DFT results

When PdAuSn2 (P-3m1) (+1% uniaxial strain along [0001]) is calculated with DFT-PBEsol, the mean density of states in a window of roughly ±0.2 eV centred on EF is 0.332 states/eV per atom, the ⟨vF⟩ is 9.953 10⁵ m/s, the strain energy is 0.566 meV atom⁻¹ and the uniaxial tensile stress (negative in compression) is 1.024 GPa.